Within DFT (r2SCAN), the Nb3S5(2 1 -2) surface (No. 1) (top layer 3 Nb (out of 5 Nb), then NbS5) is found to have a work function φ of 5.10 eV. Within hybrid DFT (HSE06), the C-H pair (C_N–H_i) in BN (No. 216) is found to have a binding energy E_b for (C_N-H_i)[0] formed from C_N[-1] + H_i[+1] (positive means attraction) of 2.30 eV and a binding energy E_b for (C_N-H_i)[-2] formed from C_N[-1] + H_i[-1] (positive means attraction) of -0.60 eV. Within DFT (r2SCAN), the SrBr2·H2O(1 0 1) surface (No. 62) (top layer H, then Br, O and H, from the bulk band edges) is found to have an ionization potential of 6.12 eV. The Be-O pair (Be_In–O_P) in InP was studied in hybrid DFT (HSE06), where its (+2/0) defect level above the top of the valence band equals 0.31 eV and its (+2/0) defect level below the bottom of the conduction band equals 1.04 eV. Within r²SCAN with HSE06 band edges, a Be substitutional on B in dolomite-type MgSnB2O6 is found to have an emission FWHM at 300 K for electron capture in charge state 0 of 0.77 eV. Within hybrid DFT (HSE06), the β-OsP4(1 1 -2) surface (top layer 2 P, then 3 P, from the bulk band edges) is found to have an electron affinity of 4.09 eV. The O-Si pair (O_N–Si_N) in β-Si3N4 was studied in hybrid DFT (HSE06) (remark: some electrons of O_N–Si_N(-4) may be the host's own; O_N–Si_N(-4) may not be converged), where its metastable (-3/-4) defect level above the top of the valence band equals 5.02 eV and its metastable (-3/-4) defect level below the bottom of the conduction band equals 0.75 eV. the Bi4Ba10O3(1 0 3) surface (No. 139) (top layer Ba, then BaO and, on the other side, top layer BaO, then Ba) was studied in r²SCAN+rVV10, where its mean specific surface energy equals 0.56 J m⁻² and its mean tensile surface stress τ (in-plane average) equals 0.4 N/m.